{"formula": "amorphous In-Zn oxide (In:Zn = 1:1)", "case": "O atom (bonded to 4 In; 3.71 Å from the defect) at an O vacancy holding one H (charge +1; as H on metal; the missing O was bonded to 3 In and 1 Zn; nearest metals Zn at 2.0 Å, In at 2.2 Å, In at 2.2 Å, In at 2.7 Å and Zn at 3.3 Å)", "xc": "DFT (r2SCAN)", "remark": "such values missed their lab check; a learned potential made the glass", "¹⁷O quadrupolar coupling constant C_Q [MHz]": 6.19, "electric-field-gradient (EFG) asymmetry η": 0.46}
{"formula": "bare Cu(111) slab", "case": "H2O adsorbed on a full inhibitor layer of benzotriazole (bound by benzotriazole → C6H4N3* + ½ H2; 4.7 per nm²), A = 1.48 nm² per cell", "xc": "optB88-vdW//r2SCAN+rVV10", "remark": "r2SCAN+rVV10 missed its lab check on layers' densities and losses; includes a rearrangement of the surface", "molecular adsorption energy (negative if bound) [eV]": -0.37}
{"formula": "CHOH/Ru(10-15)", "xc": "optB88-vdW//rev-vdW-DF2", "remark": "the same calculation in rev-vdW-DF2 missed its lab check", "reaction energy to form it from the gases CH4, H2O and H2 [eV]": 0.85}
{"formula": "periclase (magnesium oxide)", "case": "pair made of a nitrogen-on-oxygen substitution and a boron-on-magnesium substitution (N_O–B_Mg), ground-state configuration in each charge state", "xc": "DFT (r2SCAN)", "remark": "not checked against measurements", "ε(2-/0) − Ev [eV]": 5.38, "pressure derivative of the (0/-2) level position above the valence-band maximum [meV/GPa]": 39, "pressure dependence of the (0/-2) level depth below EC, d(EC − ET)/dP [meV/GPa]": 22}
{"formula": "molybdenum", "sg": "Im-3m", "case": "C_i–C_i defect pair, 108-site supercell, pair separation 3.67 Å, 1 common host neighbor, each C coordinated by 6 Mo", "xc": "DFT (r2SCAN)", "relaxation volume change ΔV_rel on pairing [Å³]": -0.2, "maximum displacement d_max of the host atoms [Å]": 0.40, "C QTAIM charge (lower of 2 unique values) [e]": -1.50, "higher of the 2 different partial charges on carbon from Bader analysis [e]": -1.49, "minimum C–Mo separation (smallest of its 2 different values) [Å]": 1.95, "shortest C-Mo interatomic distance, higher of 2 distinct values [Å]": 1.96}
{"formula": "gas-phase reaction Al(CH3)3 + SiH(NH2)3 → AlH(CH3)2 + Si(CH3)(NH2)3", "case": "second reactant: a molecular model of a hydride on nitride; surface modeled: silicon nitride", "xc": "transition-state theory with Eckart tunneling on CCSD(T)//ωB97X-D3(BJ)", "remark": "not checked against measurements; the pair has a much lower bound form, so the molecule may stay on the site instead; another of the model's groups binds in the highest saddle, which may lie too low", "log10(k∞/cm³ molecule⁻¹ s⁻¹) at 100 °C": -22.8, "log10(k∞/cm³ molecule⁻¹ s⁻¹) at 200 °C": -21.4, "log10(k∞/cm³ molecule⁻¹ s⁻¹) at 300 °C": -20.5, "log10(k∞/cm³ molecule⁻¹ s⁻¹) at 400 °C": -19.8}
{"formula": "MgF2(110) surface", "case": "top Mg atom (originally bonded to 5 F) carrying 1 HCOO (the surface has 1 F fewer), surface area of 1.58 nm² per cell", "xc": "r2SCAN+rVV10", "Bader charge of the Mg atom [e]": 1.79, "Q_Bader(ligands, total) [e]": -0.87, "outward relaxation of the Mg atom [Å]": 0.15, "shortest Mg-surface bond distance, d_min [Å]": 2.00, "remaining back-bond count of the Mg atom to the surface": 5}
{"formula": "diamond cubic Si", "sg": "Fd-3m", "case": "Sb on Si's site next to a vacancy of Si, charge 0, spin 1/2, about Cs symmetry, nucleus: Si with 4 Si at 2.35 to 2.36 Å, 3.83 Å from the atom with the most spin, mean of 2 alike", "xc": "r2SCAN on HSE06 geometries", "remark": "the ground state is unsure", "Voronoi spin population of the atom [electrons]": 0.035}
{"formula": "gas-phase reaction SiF3(OH) → SiF2(OH) + F", "xc": "a collision-limit estimate on PBE0-D3(BJ)", "remark": "not checked against measurements", "upper-bound log10 k(p→∞) at 200 °C, with k in s⁻¹": -54.5, "upper-bound log10 k(p→∞) at 300 °C, with k in s⁻¹": -41.9, "upper-bound log10 k(p→∞) at 400 °C, with k in s⁻¹": -33.0}
{"formula": "gaseous InH(NH3)", "case": "name: amminehydridoindium", "xc": "ωB97M-V//ωB97X-D3(BJ)", "proportion of In 5p character in the extra electron's orbital at the fragmented anion geometry [%]": 100, "⟨r²⟩^(1/2) of the extra electron's orbital in the dissociated anion [Å]": 2.8}
{"formula": "bare monoclinic HfO2 (-111) slab", "case": "band of the skeletal bend at N bonded to two C and two Hf (mixed with the antisymmetric Hf-N stretch of N bonded to two C and two Hf; skeletal bend at Hf bonded to N and six O; the lower in wavenumber of 2 such; one mode per cell) at the reacting site after the step SiMe3(NMe2) → SiMe3* + NMe2*, in-plane cell area of 1.3 nm²", "xc": "rev-vdW-DF2", "remark": "not checked against measurements; the product may have lower forms; less sure, as it couples to atoms that were held", "absolute IR intensity A per cell (E-field perpendicular to the surface) [km/mol]": 5.4}
{"formula": "phosphosilicate glass (PSG) with P:Si = 1:8 (Si32P4O74 model)", "case": "reaction P=O + HF → P(F)-OH of one molecule with one P=O bond, for one 1.46 Å P=O bond chosen for a low-energy transition state, attacked P bonded to 4 O, double-bonded O to 1 P", "xc": "rev-vdW-DF2 on r2SCAN+rVV10 geometries", "remark": "the same calculation in r2SCAN+rVV10 missed its lab check on reaction energies; the glass is a bond-switching model", "energy of the product minus that of the free molecule plus the empty glass [eV]": -0.10}